Computed values

| compound | symmetry | system | theory | computed band gap [eV] | observed |
|---|---|---|---|---|---|
| orthorhombic CaLaIrPt | Amm2 | - | PBEsol | 0.00 | - |
| stibnite Sb2S3 | Pnma | +1.5% uniaxial deformation along [001], cell otherwise fixed | sX-LDA | 1.52 | unstrained Sb2S3 (Pnma): band gap = 1.62 eV |